Computed values

| Formula | Symmetry | System | Theory | Remark | Result | experimental value |
|---|---|---|---|---|---|---|
| PtPdSi2 | Pmn21 | Co substituting for Pd, 25% Co | r2SCAN meta-GGA | - | average DOS within approximately ±0.4 eV of the Fermi level 0.246 states/eV per atom | - |
| ferruccite (NaBF$_{4}$) | Cmcm | (001) face, film thickness 6.9 Å | HSE06@PBE | - | theoretical VBM–CBM gap 9.97 eV | - |
| InSbTe$_{3}$ | R3m | freestanding sheet, 1 monolayer | PBE+D3(BJ) | doubtful | electron affinity (EA) 4.89 eV | - |
| HfSSe | P3m1 | - | PBE0 | - | theoretical largest energy gap near the Fermi level 1.558 eV; theoretical energy gap between occupied and unoccupied states 1.558 eV | - |
| MgZnSe$_{2}$ | R3m | - | vdW-DF-cx+U | - | hole conductivity effective mass (directional harmonic mean) 0.348 m₀ | - |
| TaNb$_{5}$O$_{9}$Se$_{3}$ | P31m | - | MACE-MPA-0 (machine-learned potential) | doubtful: it includes the strain energy of another functional's geometry | heat of formation -1.81 eV atom⁻¹ | - |
| C | - | substitutional boron in a sheet, B doping level: 12.5% | HSE06 hybrid DFT | doubtful: the moment doesn't fit the electron count, so bands are partly filled on this k-mesh | theoretical largest energy gap near the Fermi level 0.281 eV; theoretical energy gap between occupied and unoccupied states 0.000 eV; total spin moment m$_{s}$ of the cell 0.556 μB; maximum atom-resolved spin moment 0.143 μB | - |
| GeSiO4 | Cmmm | neutral Ge-on-Si antisite, 24-atom cell, from the pure elements | DFT (PBEsol) | - | formation energy E$_{f}$ 2.97 eV | - |
| CoAl$_{7}$ | P2/m | - | DFT (PBEsol) | - | incompressibility 100 GPa | - |
| Ti$_{6}$GaAl$_{5}$ | C2/m | (001) face, film thickness 5.9 Å | DFT (PBEsol) | - | theoretical VBM–CBM gap 0.00 eV | - |
| RuIrW2O10 | Cm | - | revPBE | doubtful: it includes the strain energy of another functional's geometry | heat of formation -1.34 eV atom⁻¹ | - |
| Pb$_{2}$Sn$_{2}$Se$_{3}$S | I4/mmm | - | PET-OMAD-S (machine-learned potential) | - | Debye temperature from elastic constants 199.8 K | - |
| WSeTe | P$\bar{3}$m1 | freestanding sheet, 2L | rVV10 | - | theoretical smallest direct gap 1.276 eV | - |
| SnGeSi$_{2}$O$_{8}$ | Cmmm | bismuth substituting for germanium, substitution level 1/4 | PW91 | - | theoretical largest energy gap near the Fermi level 0.924 eV; theoretical energy gap between occupied and unoccupied states 0.000 eV | - |
| TiGePTe$_{2}$ | R3m | - | r2SCAN+D3(BJ)-ATM | - | theoretical VBM–CBM gap 0.00 eV | - |
| Zn$_{2}$SnSiN$_{4}$ | Pc | - | PET-MAD-S 1.6 (machine-learned potential) | - | V/N 11.8 A^3/atom | - |
| α-Ga2O3 | R-3c | (0001) surface, 4.5 Å film | revPBE | - | electron affinity (EA) 3.51 eV | Ga2O3 (β): electron affinity 4 eV (bulk) |
| Al$_{4}$Sb$_{3}$As | P$\bar{4}$3m | - | PBE+D3(BJ) | - | heat of formation -0.16 eV atom⁻¹ | - |
| Sc2Ge2Te5 | P-3m1 | neutral Te vacancy (next to 3 Sc), 36-atom cell | rev-vdW-DF2 | doubtful: the moment doesn't fit the electron count, so bands are partly filled on this k-mesh | total spin moment m$_{s}$ of the cell 1.317 μB; maximum atom-resolved spin moment 0.183 μB | - |
| Hf$_{2}$S$_{2}$TeSe | - | freestanding sheet | PW91 | - | electron affinity (EA) 5.14 eV | - |
| InGaN$_{2}$ | P3m1 | neutral nitrogen monovacancy (next to 1 Ga and 3 In), vs. pure elements, 36 atoms/cell | DFT (PBE) | - | formation energy E$_{f}$ 1.29 eV | - |
| Ga$_{4}$Sc$_{3}$AlP$_{8}$ | Fmm2 | - | DFT (PBEsol) | - | hole conductivity effective mass (directional harmonic mean) 0.820 m₀; E$_{mix}$ (ref. GaAlP$_{2}$ and GaScP$_{2}$, both P$\bar{4}$m2) 17.09 meV/atom | - |
| bcc Fe | Im-3m | (111) surface, 6.5 Å film | EAM (force field) | - | surface energy γ 2.00 J/m2 | Fe (Im-3m): mean surface energy 2.1 J/m² (generally measured just below the melting point) |
| CoNi$_{2}$Si$_{6}$ | Immm | - | r2SCAN+SOC | - | average DOS within approximately ±0.4 eV of the Fermi level 0.137 states/eV per atom | - |